- Ga4BiSb3 in #215: r2SCAN meta-GGA longitudinal sound speed in the polycrystalline material 3.944 km/s, transverse sound velocity vt of the polycrystalline aggregate 2.306 km/s, θD from the mean sound velocity 246.1 K
- Cu3Sc3SeS5 in P31m, on the lattice of Cu3Al3SeS5: PET-OMat-S (machine-learned potential) (remark: without LO-TO splitting) ω_max(Γ) 424 cm-1